Simulation summary

Formula & Space group & Theory & Result \\
\hline
CaMoF5 & C2/c & r2SCAN+U & number of 4d electrons per molybdenum atom in filled states 3.8; DOS-weighted average of E − E$_{VBM}$ over occupied Mo 4d states -2.79 eV; number of 2p electrons per fluorine atom in filled states 5.7; DOS-weighted average of E − E$_{VBM}$ over occupied F 2p states -4.60 eV \\
Mg$_2$TiIn$_4$ & I4/mmm & r²SCAN & number of 3d electrons per titanium atom in filled states 3.1; occupied Ti 3d band center relative to the Fermi level -1.44 eV; number of 5s electrons per indium atom in filled states 1.3; occupied In 5s band center relative to the Fermi level -5.89 eV; number of 5p electrons per indium atom in filled states 2.5; occupied In 5p band center relative to the Fermi level -3.09 eV \\
Y$_4$Ga$_2$O$_9$ & Pbcn & r²SCAN & number of 2p electrons per oxygen atom in filled states 4.9; DOS-weighted average of E − E$_{VBM}$ over occupied O 2p states -1.79 eV \\
LaPt$_2$P$_2$ & P4/nmm & r²SCAN & number of 3p electrons per phosphorus atom in filled states 3.5; occupied P 3p band center relative to the Fermi level -4.80 eV \\
BaPt3Ga2 & P6/mmm & r²SCAN & number of 5p electrons per barium atom in filled states 5.9; occupied Ba 5p band center relative to the Fermi level -13.61 eV; number of 5d electrons per platinum atom in filled states 9.1; occupied Pt 5d band center relative to the Fermi level -3.63 eV; number of 4s electrons per gallium atom in filled states 1.3; occupied Ga 4s band center relative to the Fermi level -7.23 eV \\
Ba$_3$CrN$_4$ & Pbca & r²SCAN & number of 5p electrons per barium atom in filled states 5.9; DOS-weighted average of E − E$_{VBM}$ over occupied Ba 5p states -11.96 eV; number of 3d electrons per chromium atom in filled states 4.4; DOS-weighted average of E − E$_{VBM}$ over occupied Cr 3d states -2.84 eV; number of 2p electrons per nitrogen atom in filled states 4.4; DOS-weighted average of E − E$_{VBM}$ over occupied N 2p states -1.65 eV \\
RbCdFe$_2$Cl$_8$ & C2/m & r2SCAN+U+rVV10 & number of 3p electrons per chlorine atom in filled states 5.6; occupied Cl 3p band center relative to the Fermi level -2.98 eV \\
ScNi$_4$Ge$_2$ & P4$_2$/mnm & r²SCAN & number of 4p electrons per germanium atom in filled states 3.3; occupied Ge 4p band center relative to the Fermi level -4.04 eV \\
Ba2AuZn3Sn4 & P-4m2 & r²SCAN & number of 5s electrons per tin atom in filled states 1.7; occupied Sn 5s band center relative to the Fermi level -7.29 eV; number of 5p electrons per tin atom in filled states 3.5; occupied Sn 5p band center relative to the Fermi level -2.55 eV \\
Sc$_5$Pd$_6$Ag & Immm & r²SCAN & number of 3d electrons per scandium atom in filled states 1.7; occupied Sc 3d band center relative to the Fermi level -2.53 eV; number of 4d electrons per palladium atom in filled states 9.3; occupied Pd 4d band center relative to the Fermi level -3.58 eV; number of 4d electrons per silver atom in filled states 9.8; occupied Ag 4d band center relative to the Fermi level -4.88 eV \\
Ca8CdTl2 & C2/m & r²SCAN & number of 4d electrons per cadmium atom in filled states 10; occupied Cd 4d band center relative to the Fermi level -8.70 eV; number of 6s electrons per thallium atom in filled states 1.7; occupied Tl 6s band center relative to the Fermi level -6.60 eV; number of 6p electrons per thallium atom in filled states 4.0; occupied Tl 6p band center relative to the Fermi level -1.14 eV \\
CsNaPdSb$_2$ & Cmcm & r2SCAN+rVV10 & number of 5p electrons per antimony atom in filled states 3.8; DOS-weighted average of E − E$_{VBM}$ over occupied Sb 5p states -2.05 eV \\
NiB & Cmcm & r²SCAN & number of 3d electrons per nickel atom in filled states 8.7; occupied Ni 3d band center relative to the Fermi level -3.04 eV; number of 2p electrons per boron atom in filled states 2.7; occupied B 2p band center relative to the Fermi level -6.00 eV \\
Ba$_2$GeSe$_5$ & P2$_1$/c & r2SCAN+rVV10 & number of 5p electrons per barium atom in filled states 6.0; DOS-weighted average of E − E$_{VBM}$ over occupied Ba 5p states -12.30 eV; number of 4s electrons per germanium atom in filled states 1.3; DOS-weighted average of E − E$_{VBM}$ over occupied Ge 4s states -9.23 eV; number of 4p electrons per germanium atom in filled states 2.3; number of 4p electrons per selenium atom in filled states 4.8 \\
Cs2TiH4F10 & P21/c & r²SCAN & number of 5p electrons per cesium atom in filled states 6.0; DOS-weighted average of E − E$_{VBM}$ over occupied Cs 5p states -3.29 eV; number of 3d electrons per titanium atom in filled states 1.7; DOS-weighted average of E − E$_{VBM}$ over occupied Ti 3d states -2.26 eV; number of 1s electrons per hydrogen atom in filled states 0.3; DOS-weighted average of E − E$_{VBM}$ over occupied H 1s states -4.80 eV \\
AlSiS & R-3m & r2SCAN+rVV10 & number of 3p electrons per aluminum atom in filled states 1.6; number of 3p electrons per silicon atom in filled states 2.9; DOS-weighted average of E − E$_{VBM}$ over occupied Si 3p states -3.22 eV; number of 3p electrons per sulfur atom in filled states 4.7; DOS-weighted average of E − E$_{VBM}$ over occupied S 3p states -4.54 eV \\